AlPS4 (space group I-4), (100) surface plane, 5.5 Å thick / PBEsol / E_vac − E_VBM 6.13 eV
Hf2SnS6, sheet / r2SCAN / E_vac − E_VBM 6.92 eV